First-principles data

With GGA-PBEsol, we obtain for Sc5InAlN7 (R3m, rhombohedral) a bulk modulus B0 of 213 GPa. With Stillinger-Weber (force field), we obtain for CdHgZn2Te2Se2 (Cm, monoclinic) a bulk modulus B0 of 54 GPa. With PET-OMat-S (machine-learned potential), we obtain for Mg4Rh3Ir (R-3m, rhombohedral) a bulk modulus B0 of 119 GPa. Calculations on SrMgAu2Zn2 (P-3m1, trigonal) with GGA-PBEsol yield a bulk modulus B0 of 66 GPa. With optPBE-vdW, we obtain for InSbS4 (P2/m) a bulk modulus B0 of 29 GPa. With SevenNet-l3i5 (machine-learned potential), we obtain for SrCaHf3O8 (Cm, monoclinic) a bulk modulus B0 of 112 GPa. Calculations on BaSr3Cd4In4 (Pm, monoclinic) with PET-OMat-S (machine-learned potential) yield a bulk modulus B0 of 31 GPa. Calculations on PtAu2In (P4/mmm, tetragonal) with GGA-PBEsol yield a bulk modulus B0 of 172 GPa.